* am-InGaZnO₄, O atom (bonded to 2 In and 1 Ga; 3.97 Å from the defect) at an O vacancy (charge 0; the missing O was bonded to 3 In and 1 Ga; nearest metals In at 1.9 Å, In at 2.0 Å, In at 2.5 Å, Ga at 2.5 Å and Ga at 2.9 Å): r2SCAN (remark: not checked against measurements; a learned potential made the glass; with the core hole its sign may differ) initial-state O 1s binding-energy shift (relative to its element's mean in the defect-free film) -0.50 eV, initial-state O 1s binding-energy shift (relative to the same atom without the defect) -0.01 eV